DFT results

## hydroxylated hexagonal La2O3(0001), with 10.0 OH per nm², Si atom (in C3H9Si; bonded to 3 C, and to O of the surface) of the adsorbed product of the step O-H* + SiMe3(NMe2) → O-SiMe3* + HNMe2, coverage 0.83 per nm²
PBEsol ΔSCF on r2SCAN+rVV10 geometries results
remark: its lab check passed, but had no case like this; one of several forms of this termination; the surface is metastable, as it has a lower form; the product may have lower forms; a little less sure, as it converged slowly
Si 2p3/2 binding energy (referenced to the vacuum level of the adsorbate-free surface, calibrated to one measured line): 104.43 eV

## pair of neutral O and Rb atoms in vacuum, lowest electronic state identified
scalar-relativistic r2SCAN results
energy of the HOMO with the atoms 0.45 Å apart: -4.21 eV
energy of the HOMO with the atoms 0.5 Å apart: -3.75 eV
energy of the HOMO with the atoms 0.6 Å apart: -3.10 eV
energy of the HOMO with the atoms 0.7 Å apart: -2.73 eV
energy of the HOMO with the atoms 0.8 Å apart: -2.54 eV
energy of the HOMO with the atoms 0.9 Å apart: -2.44 eV

## am-InGaZnO4, O atom (bonded to 2 In and 2 Zn; 3.42 Å from the defect) at interstitial H (charge -1; as H on metal; nearest metals Ga at 1.6 Å, Ga at 2.1 Å, Zn at 3.3 Å, In at 3.3 Å and Ga at 3.3 Å)
r²SCAN results
remark: such values missed their lab check; a learned potential made the glass; usually not the lowest form at this charge
¹⁷O quadrupolar coupling constant C_Q: -3.47 MHz
η (EFG): 0.73

## a-SiO2 with an OH site density of 4.1 sites/nm², reaction OH* + toluidine → C7H8N* + H2O (toluidine = p-toluidine), in-plane cell area 1.45 nm²
r2SCAN+rVV10 results
remark: one patch of a glass that a learned potential made; the slab has a lower form
H–O separation at the saddle point for the bond that forms: 1.28 Å
Si–N separation at the saddle point for the bond that forms: 1.84 Å
dTS(N–H) of the bond cleaved in the reaction: 1.24 Å
dTS(Si–O) of the bond cleaved in the reaction: 2.08 Å
lower bound on the imaginary frequency of the transition state: 1114 cm^-1
ΔE_ZPE of the transition state with respect to the isolated reactants: -0.03 eV

## reaction Ru(CH2CHCHCH2)(PhEt)* → Ru(cyclo[C(CHCH3)CHCHCHCHCH])(CH2CHCHCH2)* + H* on Ru(10-11), PhEt: ethylbenzene
harmonic transition-state theory on r2SCAN+rVV10//rev-vdW-DF2 results
remark: the same calculation in rev-vdW-DF2 missed its lab check on barriers; a bond is so stretched that an adsorbate may be little more than its pieces; the barrier may be far too high, as the path may not begin at the reactant's lowest pose
lg(k_rev/s⁻¹) at 300 °C, site-normalised, unit coverages: -0.1

## pair of neutral Ga and Os atoms in vacuum, lowest-energy electronic solution found, vs. two non-interacting atoms
scalar-relativistic PBE0 results
remark: not checked against measurements; lacks spin-orbit coupling, which matters here
interatomic potential at 1 Å: 172.7 eV
interatomic potential at 1.1 Å: 108.1 eV
interatomic potential at 1.2 Å: 68.40 eV
interatomic potential at 1.3 Å: 43.61 eV
interatomic potential at 1.4 Å: 27.69 eV
interatomic potential at 1.5 Å: 16.79 eV

## an isolated pair of neutral B and P atoms, lowest electronic state found, relative to the separate atoms
scalar-relativistic MP2 results
remark: not checked against measurements
interatomic potential at 0.07 Å: 9752.6 eV
interatomic potential at 0.1 Å: 5797.4 eV
interatomic potential at 0.125 Å: 4077.6 eV
interatomic potential at 0.2 Å: 1838.6 eV
interatomic potential at 0.25 Å: 1218.9 eV
interatomic potential at 0.3 Å: 837.7 eV

## interstitial H in amorphous Ga-Zn oxide (Ga:Zn = 2:1), mean over samples, Fermi level at the conduction band minimum, against ½H2
HSE06 results
remark: a learned potential made the glass; the activation energy is too high, to judge by measurements
formation plus migration energy for long-range diffusion, from the lowest-energy site, charge state +1: 0.99 eV